Formula	Space group	Functional	Lattice contribution to the thermal conductivity at 300 K, maximized over direction (Boltzmann equation, r2SCAN functional) [W/m-K]
HgCdS2	P3m1	r2SCAN meta-GGA	2.04